the second transition state in the aqueous cleavage of the Y-O bond of YF2(H2O)-OY(OH)2(H2O) (a cluster model of Y2O3) by H2O2 (keeping its O-O bond), 3 further explicit waters, etchant at 1 mol/L, a path on which the metal first binds the new group; at this point: Y-O forms and Y-O breaks
functional: ωB97M-V/SMD//B3LYP-D4
Wiberg index of the scissile Y–O bond to the leaving group: 0.07
IAO charge on the central Y atom: 1.61 e
leaving O atom charge (IAO): -0.86 e
WBI of the forming Y–O bond: 0.30

elementary step Co(PF₃)₄* → Co(PF₃)₃* + PF₃* on CoSi(100) with mixed Co/Si termination
functional: optB88-vdW//rev-vdW-DF2
remark: the same calculation in rev-vdW-DF2 missed its lab check; the path may rise further; only an estimate, as no saddle converged
activation energy (Ea) relative to the adsorbed reactant state: 0.28 eV

Ga-Zn-O in the amorphous phase (Ga:Zn at. ratio 1:5), O atom (bonded to 1 Ga and 2 Zn; 2.99 Å from the defect) at an O vacancy holding two H (charge 0; as two H on metals; the missing O was bonded to 4 Zn; nearest metals Zn at 1.7 Å, Zn at 1.8 Å, Zn at 2.8 Å, Zn at 2.9 Å and Zn at 3.7 Å)
functional: LAK on r2SCAN geometries
remark: such values missed their lab check; a learned potential made the glass
¹⁷O NMR quadrupolar coupling parameter C_Q: 4.55 MHz

corundum-type Ga₂O₃, Ni_Ga defect
functional: HSE
remark: less sure for a partly filled d or f shell; the host's gap may be too narrow; this method missed its lab check
(+/0) charge transition level above the VBM: 1.38 eV
(+/0) charge transition level below the CBM: 3.26 eV
(0/-) charge transition level above the VBM: 1.76 eV
(0/-) charge transition level below the CBM: 2.87 eV

HCN* dissociation to CH* + N* over Si-terminated TiSi(210) (lattice constants b < c < a)
functional: optB88-vdW//rev-vdW-DF2
remark: the same calculation in rev-vdW-DF2 missed its lab check
activation energy (Ea) relative to the adsorbed reactant state: 0.87 eV
transition-state energy relative to the gas-phase reactant: -0.85 eV

4H-SiC in P63mc, B on Si's site next to interstitial C, 4H polytype, charge +1, on the Si site with 4 C at 1.88 to 1.89 Å, atom: Si with 4 C at 1.88 to 2.03 Å, 3.1 Å from the defect
functional: r²SCAN
net Bader charge on Si in the ground state: 2.64 e
Bader charge difference Δq of Si (defective minus pristine crystal): -0.09 e

interstitial O in amorphous Ga-Zn oxide (Ga:Zn = 2:1), at a site where it rests at charge 0 as a peroxide ion, with O bonded to Ga at 1.89 Å, Ga at 2.00 Å, Zn at 2.45 Å, and O bonded to Zn at 1.97 Å, Ga at 2.07 Å, Fermi level at the conduction band minimum, against ½O2
functional: DD-PBE0
remark: a learned potential made the glass; not checked against measurements, and a related check on crystals missed; one site in one model
E^f (q = 0): 1.12 eV
E^f (q = -2): -2.86 eV

polar orthorhombic (Pca21) ZrO2 with Gd on 6.25% of the cation sites and compensating vacancies on 1.56% of the O sites, (111) film at -2% biaxial strain, one quasi-random Zr30Gd2O63 cell
functional: r²SCAN
remark: not checked against measurements; the polar phase is strongly distorted
lattice constant a: 5.209 Å
b-axis lattice parameter: 5.098 Å
cell length c: 5.146 Å

CH₃CH₂OH* → CH₃CH₂O* + H* on Mo(110) already carrying 10.7 × 10¹⁴ F adatoms/cm², lateral cell area: 1.12 nm²
functional: rev-vdW-DF2
remark: the layer has a lower arrangement that the search missed; the barrier may be too high, as the path starts above the reactants' lowest state
O-H bond length in the transition state (breaking bond): 1.22 Å
absolute value of the transition-state imaginary frequency, frozen slab: 1263 cm⁻¹
net QTAIM charge on the adsorbate in the transition state: -0.24 e
change in forward activation energy on including zero-point energy: -0.20 eV

amorphous multicomponent oxide with In, Ga and Zn cations in a mole ratio of 3:1:1, O atom (bonded to 2 In, 1 Ga and 1 Zn at 1.91 to 2.24 Å) (the lower in coupling of 2 such), defect-free, melt-quenched sample 1
functional: HSE06 on r2SCAN geometries
remark: such values missed their lab check; a learned potential made the glass; the sign means little, as η is near 1
¹⁷O NMR quadrupolar coupling parameter C_Q: -1.96 MHz

LaIrIn₂ in Cmcm, DFT-r2SCAN optimised structure, a0 < c0 < b0
functional: GGA-PBEsol
mean Fermi velocity vF: 5.23 ×10⁵ m/s

single Br atom on a pristine freestanding h-BN monolayer
functional: r2SCAN+rVV10
remark: bonds of the sheet break open; the atom probably desorbs more easily than it passes
zero-point correction to the barrier to pass through the sheet from where it lands: 0.02 eV

gas-phase dissociative electron attachment e⁻ + SiPh(OMe)3 → SiPh(OMe)2⁻ + OCH3
functional: ωB97M-V//ωB97X-D3(BJ)
remark: not checked against measurements
reaction threshold energy from thermochemistry at 0 K: 3.72 eV

breaking of the silicon–oxygen bond of Si(OH)F₂-OSiH₃, a cluster mimicking SiO₂, by the F⁻ anion with the NH₄⁺ cation in water, 3 extra explicit H2O, [preassociated etchant] = 1 M, associative mechanism
functional: PBE0-D3(BJ)/SMD//B3LYP-D4
remark: this method missed its lab check
Gibbs energy of the third reaction intermediate (adduct) minus the summed Gibbs energies of the individual reactants at 25 °C: 37.9 kJ mol⁻¹
free energy of the product complex with respect to the isolated reactants at 25 °C: -5.1 kJ mol⁻¹

single gas-phase pair of neutral Cl and Cs atoms, positive sign corresponds to δ+ on Cs, lowest electronic state obtained
functional: scalar-relativistic r2SCAN
dipole moment at a separation of 0.6 Å: -0.54 D
dipole moment at a separation of 0.7 Å: 1.61 D
dipole moment at a separation of 0.8 Å: 2.75 D
dipole moment at a separation of 0.9 Å: 0.79 D
dipole moment at a separation of 1 Å: 0.43 D
dipole moment at a separation of 1.1 Å: 0.31 D

alpha-AlF₃, Ta_Al defect
functional: r²SCAN
remark: the spin is unsure
local magnetic moment on the Ta atom in charge state 0, within its PAW sphere: 1.54 μ_B
local magnetic moment on the Ta atom in charge state -1, within its PAW sphere: 0.74 μ_B
local magnetic moment on the Ta atom in charge state -2, within its PAW sphere: 1.36 μ_B